DFT results

| Compound | Symmetry | Functional | Maximum static SHG coefficient for parallel polarizations [pm/V] | Static powder d_eff [pm/V] |
|---|---|---|---|---|
| triclinic BP3O6N2 | P1, #1 | r2SCAN, static, by perturbation theory | 1.86 | 1.24 |